Within PBEsol on HSE06 geometries, a Ti interstitial in diamond cubic silicon (charge +2, spin 1, about C3v symmetry, nucleus: Si with 4 Si at 2.34 to 2.36 Å, 4.82 Å from the atom with the most spin, mean of 3 alike) (remark: the isotropic part lacks core polarization) is found to have an isotropic ²⁹Si hyperfine coupling a of -10.0 MHz and an axial ²⁹Si hyperfine coupling b (A∥ = a + 2b) of -0.69 MHz.